Simulation summary

orthorhombic K3Ag2Cl5 [Imm2, No. 44] by r2SCAN => formation energy -1.6 eV/atom
orthorhombic Ca2ZnP2 [Cmc21, No. 36] by r2SCAN, of the electrons alone => refractive index 2.896, birefringence 0.056
rhombohedral LiYRh3Ir [R3m, No. 160] by r2SCAN (remark: the magnetic order is undecided) => largest atomic moment 0.27 μB, magnetisation 0.07 T, size of the spin polarisation at Fermi level 7 %, lead of parallel spins over the best other order 3 meV per magnetic atom
trigonal ZrTi(CN2)N2 [P3m1, No. 156] by r2SCAN => electronic permittivity 7.59
Li2GeS3 [C2/m] by r2SCAN => density 3.06 g/cm³, energy above competing phases 124 meV/atom, cohesive energy 3.55 eV/atom
cubic ZrHg3 [Pm-3m, No. 221] by r2SCAN => formation energy -0.1 eV/atom
cubic Li2PdSi [F-43m, No. 216] by r2SCAN => phonon-limited resistivity at 300 K along the best direction in r2SCAN 9.29 μΩ cm, ratio of the highest to the lowest resistivity by direction in r2SCAN 1, phonon-limited resistivity at 77 K by Ziman's formula in r2SCAN 1.28 μΩ cm, rise of the phonon-limited resistivity with temperature at 300 K in r2SCAN 0.38 % per K, Drude lifetime of the electrons at 300 K in r2SCAN 9.0 fs, plasma energy in r2SCAN 7.63 eV
hexagonal RbYTe2 [P63/mmc, No. 194] by r2SCAN => electronic permittivity 5.79